DFT results

La$_{4}$CoPd$_{3}$ (Pmm2) / r²SCAN / La 5d PDOS at E$_{F}$ (states/eV/La atom): 0.83 / La 4f PDOS at E$_{F}$ (states/eV/La atom): 0.077 / Co 3d PDOS at E$_{F}$ (states/eV/Co atom): 0.37 / Pd 4d PDOS at E$_{F}$ (states/eV/Pd atom): 0.097
SrPd$_{4}$B (Pnma) / r²SCAN / Sr 4d PDOS at E$_{F}$ (states/eV/Sr atom): 0.20 / Pd 4d PDOS at E$_{F}$ (states/eV/Pd atom): 0.16 / B 2p PDOS at E$_{F}$ (states/eV/B atom): 0.29
La$_{2}$Co$_{7}$ (P6$_{3}$/mmc) / r²SCAN / La 5d PDOS at E$_{F}$ (states/eV/La atom): 0.39 / La 4f PDOS at E$_{F}$ (states/eV/La atom): 0.098 / Co 3d PDOS at E$_{F}$ (states/eV/Co atom): 1.01
SrMg$_{2}$Au$_{4}$Zn (R$\bar{3}$m) / r²SCAN / Sr 4d PDOS at E$_{F}$ (states/eV/Sr atom): 0.49 / Au 5d PDOS at E$_{F}$ (states/eV/Au atom): 0.038 / Zn 3d PDOS at E$_{F}$ (states/eV/Zn atom): 0.004
MgPt$_{3}$ (I4/mmm) / r²SCAN / Pt 5d PDOS at E$_{F}$ (states/eV/Pt atom): 0.87
SrZn$_{4}$Ga$_{3}$ (P4/mmm) / r²SCAN / Sr 4d PDOS at E$_{F}$ (states/eV/Sr atom): 0.40 / Zn 3d PDOS at E$_{F}$ (states/eV/Zn atom): 0.013 / Ga 4s PDOS at E$_{F}$ (states/eV/Ga atom): 0.035 / Ga 4p PDOS at E$_{F}$ (states/eV/Ga atom): 0.50
La5YAl6 (Immm) / r²SCAN / La 5d PDOS at E$_{F}$ (states/eV/La atom): 0.35 / La 4f PDOS at E$_{F}$ (states/eV/La atom): 0.060 / Y 4d PDOS at E$_{F}$ (states/eV/Y atom): 0.29 / Al 3p PDOS at E$_{F}$ (states/eV/Al atom): 0.16
Y$_{4}$AuGa$_{12}$ (Im$\bar{3}$m) / r²SCAN / Y 4d PDOS at E$_{F}$ (states/eV/Y atom): 0.43 / Au 5d PDOS at E$_{F}$ (states/eV/Au atom): 0.063 / Ga 4s PDOS at E$_{F}$ (states/eV/Ga atom): 0.067 / Ga 4p PDOS at E$_{F}$ (states/eV/Ga atom): 0.20
Sc$_{5}$Au$_{2}$Ga$_{2}$ (Cmce) / r²SCAN / Sc 3d PDOS at E$_{F}$ (states/eV/Sc atom): 0.74 / Au 5d PDOS at E$_{F}$ (states/eV/Au atom): 0.061 / Ga 4s PDOS at E$_{F}$ (states/eV/Ga atom): 0.010 / Ga 4p PDOS at E$_{F}$ (states/eV/Ga atom): 0.18
Sc$_{3}$Pt$_{12}$Al (P4/mmm) / r²SCAN / Sc 3d PDOS at E$_{F}$ (states/eV/Sc atom): 0.16 / Pt 5d PDOS at E$_{F}$ (states/eV/Pt atom): 0.76 / Al 3p PDOS at E$_{F}$ (states/eV/Al atom): 0.087
MgPt$_{2}$Zn$_{2}$ (P4/mbm) / r²SCAN / Pt 5d PDOS at E$_{F}$ (states/eV/Pt atom): 0.13 / Zn 3d PDOS at E$_{F}$ (states/eV/Zn atom): 0.007
ScRh$_{2}$PdB (P4/mmm) / r²SCAN / Sc 3d PDOS at E$_{F}$ (states/eV/Sc atom): 0.007 / Rh 4d PDOS at E$_{F}$ (states/eV/Rh atom): 0.053 / Pd 4d PDOS at E$_{F}$ (states/eV/Pd atom): 0.018 / B 2p PDOS at E$_{F}$ (states/eV/B atom): 0.026
Ta$_{3}$MoMn$_{2}$ (P4/mmm) / r²SCAN / Ta 5d PDOS at E$_{F}$ (states/eV/Ta atom): 0.24 / Mo 4d PDOS at E$_{F}$ (states/eV/Mo atom): 1.05 / Mn 3d PDOS at E$_{F}$ (states/eV/Mn atom): 0.62
Mg$_{7}$Ni$_{2}$Cu$_{2}$ (C2/m) / r²SCAN / Ni 3d PDOS at E$_{F}$ (states/eV/Ni atom): 0.59 / Cu 3d PDOS at E$_{F}$ (states/eV/Cu atom): 0.067
Y$_{2}$Rh$_{3}$Au (R$\bar{3}$m) / r²SCAN / Y 4d PDOS at E$_{F}$ (states/eV/Y atom): 0.59 / Rh 4d PDOS at E$_{F}$ (states/eV/Rh atom): 0.79 / Au 5d PDOS at E$_{F}$ (states/eV/Au atom): 0.23
Ca$_{3}$La$_{3}$Ni$_{4}$ (Amm2) / r²SCAN / Ca 3d PDOS at E$_{F}$ (states/eV/Ca atom): 0.48 / La 5d PDOS at E$_{F}$ (states/eV/La atom): 0.93 / La 4f PDOS at E$_{F}$ (states/eV/La atom): 0.075 / Ni 3d PDOS at E$_{F}$ (states/eV/Ni atom): 0.34
Mg$_{2}$Co$_{2}$Ga (P4/mbm) / r²SCAN / Co 3d PDOS at E$_{F}$ (states/eV/Co atom): 0.088 / Ga 4s PDOS at E$_{F}$ (states/eV/Ga atom): 0.001 / Ga 4p PDOS at E$_{F}$ (states/eV/Ga atom): 0.009
RhGe (P21/c) / r²SCAN / Rh 4d PDOS at E$_{F}$ (states/eV/Rh atom): 0.14 / Ge 4s PDOS at E$_{F}$ (states/eV/Ge atom): 0.017 / Ge 4p PDOS at E$_{F}$ (states/eV/Ge atom): 0.053
Ca$_{3}$Pd$_{4}$Sn$_{2}$P$_{2}$ (P$\bar{3}$m1) / r²SCAN / Ca 3d PDOS at E$_{F}$ (states/eV/Ca atom): 0.14 / Pd 4d PDOS at E$_{F}$ (states/eV/Pd atom): 0.17 / Sn 5s PDOS at E$_{F}$ (states/eV/Sn atom): 0.040 / Sn 5p PDOS at E$_{F}$ (states/eV/Sn atom): 0.28 / P 3p PDOS at E$_{F}$ (states/eV/P atom): 0.27
Mn3Te2Se2 (C2/m) / r²SCAN / Mn 3d PDOS at E$_{F}$ (states/eV/Mn atom): 0.28 / Te 5s PDOS at E$_{F}$ (states/eV/Te atom): 0.008 / Te 5p PDOS at E$_{F}$ (states/eV/Te atom): 0.65 / Se 4p PDOS at E$_{F}$ (states/eV/Se atom): 0.36
ZrWMo (Imma) / r²SCAN / Zr 4d PDOS at E$_{F}$ (states/eV/Zr atom): 0.42 / W 5d PDOS at E$_{F}$ (states/eV/W atom): 0.37 / Mo 4d PDOS at E$_{F}$ (states/eV/Mo atom): 0.38
CaNiRuGa$_{2}$ (I$\bar{4}$m2) / r²SCAN / Ca 3d PDOS at E$_{F}$ (states/eV/Ca atom): 0.14 / Ni 3d PDOS at E$_{F}$ (states/eV/Ni atom): 0.18 / Ru 4d PDOS at E$_{F}$ (states/eV/Ru atom): 0.32 / Ga 4s PDOS at E$_{F}$ (states/eV/Ga atom): 0.016 / Ga 4p PDOS at E$_{F}$ (states/eV/Ga atom): 0.26
Y$_{3}$Zn$_{9}$Al$_{2}$ (Immm) / r²SCAN / Y 4d PDOS at E$_{F}$ (states/eV/Y atom): 0.92 / Zn 3d PDOS at E$_{F}$ (states/eV/Zn atom): 0.013 / Al 3p PDOS at E$_{F}$ (states/eV/Al atom): 0.37
ZrPdCuAl (F-43m) / r²SCAN / Zr 4d PDOS at E$_{F}$ (states/eV/Zr atom): 0.72 / Pd 4d PDOS at E$_{F}$ (states/eV/Pd atom): 0.17 / Cu 3d PDOS at E$_{F}$ (states/eV/Cu atom): 0.15 / Al 3p PDOS at E$_{F}$ (states/eV/Al atom): 0.29